compound	case	theory	remark	isotropic ⁶¹Ni hyperfine coupling a [MHz]
monoclinic hafnium oxide	Ni incorporated on the Hf sublattice, charge +1, spin 1/2, about C1 symmetry, nucleus: Ni with 6 O at 1.84 to 2.06 Å, part of the defect, 1.95 Å from the atom with the most spin	PBEsol on HSE06 geometries	transition-metal guests' couplings missed their lab check; a lower, rearranged state exists; the ground state is unsure; much of the isotropic part may be the PAW potential's error; the orbital term is left out, and may be large	12.2